{"compound": "aqueous cleavage of the Ga-O bond of Ga(OH)2(H2O)-OZn(OH)(H2O)2 (a cluster model of an oxide of In, Ga, Zn or Sn, such as IGZO or ITO) by oxalic acid", "system": "3 further explicit waters, etchant at 1 mol/L, a path on which the metal first binds the new group", "method": "ωB97M-V/SMD//B3LYP-D4", "remark": "this method missed its lab check; rough, as its top isn't a saddle; the metal has fewer neighbors than in many solids, so may react far more easily than its film; the metal may hold too few waters; ωB97M-V's barriers on metals are below measured ones; forms with a further bridge, which can be much lower, were left out", "ΔE‡_elec(gas) contribution to ΔG‡ (25 °C) [kJ/mol]": -7.4, "continuum solvation component of the Gibbs free energy barrier at 25 °C [kJ/mol]": 55.9, "zero-point energy contribution to the Gibbs free energy of activation at 25 °C [kJ/mol]": -4.4, "thermal enthalpy term in the activation free energy at 25 °C [kJ/mol]": -1.6, "entropy term (-TΔS) of the free energy barrier at 25 °C [kJ/mol]": 1.4}
{"compound": "uncovered (111) face of iridium", "system": "surface Ir atom (bonded to H and 9 Ir, and to Si of the adsorbate; 0.1 Å above the adsorbate-free surface's top heavy atom; one of 3 alike) beside reacted SiH3(NEt2) (split into C4H10NSi (on Ir) and 3 × H (on Ir)), coverage 0.98 per nm²", "method": "PBEsol ΔSCF on r2SCAN+rVV10 geometries", "remark": "its lab check passed, but had no case like this; other products may be lower", "Ir 4f7/2 BE (vs. E_F, one-point calibration to experiment) [eV]": 60.48, "Ir 4f7/2 relative binding energy (substrate line set to zero) [eV]": -0.33}
{"compound": "diamond cubic elemental silicon", "system": "Ni at a substitutional site, in its lowest form at each charge", "method": "hybrid DFT (HSE06)", "remark": "the spin is unsure", "lowest principal value of the defect elastic dipole, q = -1, Fermi energy at the valence-band maximum (expansion positive) [eV]": -11.5, "P_2 (principal elastic dipole components ordered P_1 ≤ P_2 ≤ P_3, positive = expansive), q = -1, E_F = E_VBM [eV]": -4.9, "highest elastic dipole principal value for the defect with charge -1, Fermi level at the top of the valence band (expansion positive) [eV]": 2.9}
{"compound": "gaseous CF3CFCH2OH", "method": "ωB97M-V//ωB97X-D3(BJ)", "remark": "not checked against measurements", "adiabatic ionisation potential (AIP) for forming the rearranged cation [eV]": 8.22}
{"compound": "unsupported (111) nanosheet comprising 2 cationic layers of orthorhombic Pca21-Hf0.5Zr0.5O2", "system": "polar axis c, Hf and Zr in alternate planes, with 4 H2O taken up on each face per 45 Å² cell", "method": "r2SCAN+rVV10", "remark": "not checked against measurements", "average M–OH distance for OH bridging 2 metal centers on the P− side [angstrom]": 2.14, "mean q_Bader of OH bound to 2 cations (P− surface) [e]": -0.69, "mean Bader charge of H2O bound to no cations (at the polarization's negative face) [e]": 0.00, "average cation–H2O bond length for 1-fold coordinated H2O on the negative polar surface [angstrom]": 2.32, "mean q_Bader of H2O bound to 1 cation (P− surface) [e]": 0.02}
{"compound": "rutile TiO2 with 2 Al for Ti and 1 O vacancy in 16 formula units", "system": "lowest arrangement found, (110) film strained 50% of the way to the lattice of SnO2, space group Cm", "method": "r2SCAN+rVV10", "remark": "not checked against measurements; the rutile cell can't hold a distortion that may lower it; for one orientation of the dopants", "VBM O fraction": 0.99, "normalized projection of the CBM onto Ti atoms": 0.94, "normalized projection of the CBM onto O atoms": 0.05}
{"compound": "hydroxylated α-Al2O3(0001) with 15.3 bridging OH/nm²", "system": "reaction O-H* + SiH(NMe2)3 → O-SiH(NMe2)2* + HNMe2 (first ligand exchange), 1.37 nm² cell", "method": "rev-vdW-DF2//r2SCAN+rVV10", "remark": "r2SCAN+rVV10 missed its lab check on barriers", "relative energy of the transition state (zero = separated reactants) [eV]": 0.71, "barrier for the back reaction of the adsorbed products [eV]": 1.68}
{"compound": "the reaction Al(CH3CH(CH2)CH3)F2* → AlF2* + CH3CH(CH2)CH3* on Al-terminated RuAl(100)", "method": "r2SCAN+rVV10//rev-vdW-DF2", "remark": "the same calculation in rev-vdW-DF2 missed its lab check", "activation barrier relative to the adsorbed reactant [eV]": 1.71, "saddle-point energy with respect to the gaseous reactant [eV]": -1.16}
{"compound": "gas-phase reaction MnCl3 → MnCl2 + Cl", "method": "CCSD(T)//PBE0-D3(BJ)", "remark": "a large T1 diagnostic", "DH_298 (bond dissociation enthalpy) [kJ/mol]": 152.4}
{"compound": "the reaction Rh(CH2CHCH2)3(g) + 51/2 O3(g) → Rh(s) + 9 CO2(g) + 51/2 O2(g) + 15/2 H2O(g)", "method": "rev-vdW-DF2", "remark": "this method missed its lab check, putting depositions too far uphill", "electronic energy of reaction [eV]": -87.90, "Δ_rG at 200 °C, p_i = 1 bar for every gas [eV]": -98.09, "Δ_rG at 300 °C, p_i = 1 bar for every gas [eV]": -100.31, "Δ_rG at 400 °C, p_i = 1 bar for every gas [eV]": -102.48}
{"compound": "free-standing single layer of 1T-HfSe2 with one Hf atom missing", "method": "rev-vdW-DF2", "stable defect charge q (E_F = midgap) [e]": 0.00}
{"compound": "CNH2* decomposition to CNH* + H* on the Si termination of C49-TiSi2(021) in the a < c < b cell setting", "method": "harmonic transition-state theory on RPBE//rev-vdW-DF2", "lg(k_fwd/s⁻¹) at 200 °C": 3.5, "lg(k_fwd/s⁻¹) at 300 °C": 5.2, "lg(k_fwd/s⁻¹) at 400 °C": 6.5, "log10 of the reverse rate constant in s⁻¹ at 300 °C, per site at unit coverages": 4.4}
{"compound": "Al3Sc", "space_group": "Pm-3m", "system": "free-standing 0.61 nm thick (100) film, 3 atomic layers, both faces Al-terminated, with 6 N atoms/nm² adsorbed in an ordered layer on the top face", "method": "RPBE on rescaled r2SCAN geometries", "remark": "this method missed its lab check on elements' work functions", "average work function of the top and bottom surfaces [eV]": 4.20}
{"compound": "B-tantalum(V) oxide", "system": "Ar interstitial", "method": "DFT (r2SCAN)", "remark": "a lower state may be missing; the spin is unsure", "number of unpaired electrons (q = 0)": 0.0}
{"compound": "1 ML H(fcc)/Ru(0001)", "system": "surface Ru atom (bonded to 3 H and 9 Ru, and to Cl of the adsorbate; 0.1 Å above the adsorbate-free surface's top heavy atom; one of 3 alike) beside adsorbed atomic Cl, coverage 0.99 per nm²", "method": "r2SCAN on r2SCAN+rVV10 geometries", "Bader effective charge of ruthenium in the ground state [e]": 0.25, "Ru Bader charge (core-hole state, incl. hole charge) [e]": -0.07}
{"compound": "cubic ordered Si0.5Ge0.5", "space_group": "F-43m, No. 216", "system": "Si primary knock-on atom (PKA), bonded to 4 Ge, 144-atom cell at 0 K, kicked about 3° off [-1-1-1], 68° from pointing at a bonded neighbour, on a line that passes 2.1 Å from the Ge atom 4.1 Å ahead, one trajectory after a recoil of 9.95 eV", "method": "r2SCAN molecular dynamics", "ΔE_pot at 38.26 fs (relative to the pristine crystal) [eV]": 6.42, "ΔE_pot at 55.08 fs (relative to the pristine crystal) [eV]": 8.12, "ΔE_pot at 82.45 fs (relative to the pristine crystal) [eV]": 8.59, "ΔE_pot at 127.17 fs (relative to the pristine crystal) [eV]": 8.50, "ΔE_pot at 186.79 fs (relative to the pristine crystal) [eV]": 8.05, "ΔE_pot at 276.22 fs (relative to the pristine crystal) [eV]": 8.55}